First-principles data

compound  case  method  net Bader charge on the adsorbate [e]  work function change on adsorption [eV]  highest harmonic wavenumber of the adsorbate [cm-1]
CO adsorbed on a (0001) ruthenium surface already carrying 9.8 CO per square nanometer  1.02 nm² cell  rev-vdW-DF2  -0.35  0.12  1774
NH2NH* on O-precovered Mo(110), 8.0 O nm⁻²  1.12 nm² cell  rev-vdW-DF2  -0.35  -0.83  3347